With r2SCAN, we obtain for Sc₆CBi₂ [Fm3̄m, no. 225] a site moments (Sc) of 0.33 μB, a site moments (C) of -0.11 μB and a site moments (Bi) of -0.05 μB.
With r2SCAN, we obtain for Ti6GaC [R-3] a site moments (Ti) of 0.09 μB.
With r2SCAN, we obtain for V₄Mn₂Ga₃C₃ [C2/c, no. 15] a site moments (Mn) of 2.72 μB.
With r2SCAN, we obtain for Ni₅Ir [Cm, no. 8] a site moments (Ir) of 0.60 μB.
With r2SCAN, we obtain for BaYCo₄P₄ [P4/mmm, no. 123] a site moments (Y) of 0.05 μB and a site moments (Co) of 0.76 μB.
Calculations on Ba₄SnSb [I4₁/amd, no. 141] with r2SCAN yield a site moments (Ba) of 0.05 μB and a site moments (Sn) of -0.04 μB.
With r2SCAN, we obtain for Co₄NiPt₄ [I4/mmm, no. 139] a site moments (Co) of 2.13 μB, a site moments (Ni) of 0.87 μB and a site moments (Pt) of 0.37 μB.
Calculations on CoNi14Rh [Amm2] with r2SCAN yield a site moments (Co) of 2.06 μB and a site moments (Rh) of 0.78 μB.
Calculations on Ba₂CuAl [R3m, no. 160] with r²SCAN+rVV10 yield a site moments (Al) of 0.04 μB.
With r2SCAN, we obtain for Cu₄MnTe₄ [I4̄2m, no. 121] a site moments (Mn) of 4.02 μB and a site moments (Te) of -0.05 μB.
With r²SCAN+U, we obtain for K₆NpO₆ [R3̄, no. 148] a site moments (Np) of 1.10 μB and a site moments (O) of -0.05 μB.
Calculations on Ag₂BiCuF₈ [P1̄, no. 2] with r2SCAN yield a site moments (Ag) of -0.30 μB and a site moments (Cu) of 0.71 μB.
Calculations on CrV₅(PO₄)₆ [P1, no. 1] with r²SCAN+U yield a site moments (Cr) of 2.37 μB.
With r2SCAN, we obtain for MnPd₂Pt₉ [P4/mmm, no. 123] a site moments (Mn) of 4.09 μB and a site moments (Pd) of 0.05 μB.
With r2SCAN, we obtain for silicon hexaboride [R3̄m, no. 166] a site moments (Si) of 0.09 μB.
With r2SCAN, we obtain for LaScSi [I4/mmm] a site moments (La) of 0.25 μB, a site moments (Sc) of 0.22 μB and a site moments (Si) of -0.05 μB.
Calculations on FePd2Cu5 [Pbam] with r2SCAN yield a site moments (Fe) of 3.36 μB and a site moments (Pd) of 0.16 μB.
Calculations on FeNi2Cu [Pmmm] with r2SCAN yield a site moments (Fe) of 3.09 μB, a site moments (Ni) of 0.68 μB and a site moments (Cu) of 0.03 μB.
Calculations on Y₈PdS₃ [P6₃mc, no. 186] with r²SCAN+rVV10 yield a site moments (Pd) of 0.04 μB.
Calculations on Ti₄Co₃ [R3̄, no. 148] with r2SCAN yield a site moments (Co) of 1.38 μB.
Calculations on TaPd₅Al₂ [I4/mmm, no. 139] with r2SCAN yield a site moments (Ta) of 0.10 μB.
Calculations on Pa₄PuO₁₀ [R3̄m, no. 166] with r2SCAN yield a site moments (Pu) of 4.43 μB.
With r²SCAN+rVV10, we obtain for Ba4ZnGa [P4/mmm] a site moments (Zn) of -0.06 μB and a site moments (Ga) of 0.08 μB.
Calculations on MnFe₂Rh [I4̄m2, no. 119] with r2SCAN yield a site moments (Mn) of -3.66 μB and a site moments (Rh) of 0.39 μB.